DFT results

Within PBEsol, the solute Mo on the (111) surface of Cu (Fm-3m) (unreconstructed, with the B step (close-packed, with a triangular microfacet), on the vicinal (332) surface with terraces 11.7 Å wide, one Mo per 7.6 Å of step, with Mo as an adatom on the terrace) is found to have a magnetic moment of Mo of 3.4 μB. the gas-phase dissociation AlH3(OH2)⁻ (in loosely held pieces) → AlH2(OH2)⁻ (as loosely held pieces) + H was studied in ωB97M-V//ωB97X-D3(BJ) (remark: not checked against measurements; the ion is at best metastable; a dipole-bound anion wouldn't show in this basis), where its dissociation energy at 0 K equals 2.68 eV. Within PBEsol, a substitutional aluminum impurity at the titanium site (Al<sub>Ti</sub>) in rock-salt TiN (remark: not checked against measurements) is found to have a relaxation volume of -1.6 Å³, a slope of the formation energy with tensile biaxial strain in the (001) plane of 47 meV/% and a slope of the formation energy with tensile strain under uniaxial stress along [100] of 19 meV/%. the loss of one Cl atom from adsorbed SiHCl<sub>3</sub> to the Ni(111) surface, leaving SiHCl<sub>2</sub>* and Cl* was studied in RPBE//rev-vdW-DF2 (remark: it probably has a faster way to split; the saddle is mainly another motion than the bond's breaking; the reactant is unbound in this method, so this means little), where its activation barrier from the adsorbed reactant equals 0.80 eV. Within r2SCAN+rVV10, a surface Si atom (bonded to 3 Co and 3 Si, and to O of the adsorbate; 0.2 Å below the adsorbate-free surface's top heavy atom) beside intact adsorbed CF3COOH on bare CoSi2(111), ending in a Si-Co-Si trilayer (coverage 0.91 per nm²) (remark: at best metastable, as a reacted form is lower) is found to have a shortest bond length Si-Co of 2.25 Å, a longest bond length Si-Co of 2.39 Å, a shortest bond length Si-Si of 2.49 Å, a longest bond length Si-Si of 2.62 Å and a bond length Si-O (to the adsorbate) of 1.91 Å. Within HSE06 on r2SCAN geometries, an O atom (bonded to 2 In and 2 Zn at 2.00 to 2.15 Å) in low-density amorphous InGaZnO<sub>4</sub> (4.75 g/cm³) (defect-free, melt-quenched sample 6) (remark: such values missed their lab check; a learned potential made the glass) is found to have a quadrupole coupling C_Q of ¹⁷O of -2.87 MHz. Within r2SCAN, an O atom (bonded to 1 Ga and 2 Zn; 3.47 Å from the defect) at an O vacancy (charge 0; the missing O was bonded to 1 Ga and 2 Zn; nearest metals Ga at 1.5 Å, Zn at 1.6 Å, Zn at 2.0 Å, Zn at 3.5 Å and Zn at 3.6 Å) in amorphous In-Ga-Zn oxide (In:Ga:Zn = 1:1:2) (remark: such values missed their lab check; a learned potential made the glass) is found to have a quadrupole coupling C_Q of ¹⁷O of 5.01 MHz and a field-gradient asymmetry η of 0.58. Pt(111) slab, initially bare, with O surface coverage of 15.0 atoms per square nanometre (surface area of 0.80 nm² per cell) was studied in RPBE//r2SCAN+rVV10 (remark: a rebuilt layer, which a real surface needn't reach; r2SCAN+rVV10 missed its lab check on level shifts; r2SCAN+rVV10's magnetism here may be an artefact), where its work function equals 5.87 eV and its change in work function from the unmodified surface equals 0.37 eV. self-trapped holes (a peroxide at charge +2) in amorphous In-Ga-Zn oxide (In:Ga:Zn = 5:1:6) (mean over sites at the top of the valence band, Fermi level at the conduction band minimum, against the perfect film) was studied in HSE06 (remark: a learned potential made the glass; not checked against measurements, and a related check on crystals missed), where its formation energy (charge +2) equals 2.81 eV. Within PBEsol ΔSCF on r2SCAN+rVV10 geometries, an N atom (bonded to N and O) of intact adsorbed N2O on Ir(111) (clean surface) (0.98 nm⁻² coverage) (remark: at best metastable, as a reacted form is lower) is found to have a core-level N 1s binding energy (from the Fermi level, calibrated to one measured line) of 399.40 eV. Al<sub>0.83</sub>Sc<sub>0.17</sub>N (wurtzite, compensated vacancies, cation sites 4.17% vacant, N sites 4.17% vacant) (zero stress, one Al<sub>38</sub>Sc<sub>8</sub>N<sub>46</sub> SQS supercell, best unconstrained minimum-energy path found for switching 48 f.u.) was studied in LDA (remark: not checked against measurements), where its switching barrier equals 50.6 meV per formula unit. an antipolar Pbca ZrO<sub>2</sub> (010) slab in vacuum (6 cation layers) (orientation given for a 10.1 × 5.3 × 5.1 Å bulk cell, each surface with 2 NH in place of 2 O per 51 Å²) was studied in r2SCAN+rVV10 (remark: the same calculation in HSE06 missed its lab check; sensitive to the arrangement of H; the k-mesh can miss a band edge), where its ionisation energy (from the bulk band edge, mean of both faces) equals 7.45 eV.